DFT results

When H at the Σ11 (332)[1-10] STGB in fcc Cu (solute coverage 0.83 atoms/nm²) is calculated with RPBE (remark: the same calculation in r2SCAN missed its lab check), the solute segregation energy from its most stable site in bulk Cu to the most favourable segregation site (negative for exothermic segregation) is -0.13 eV.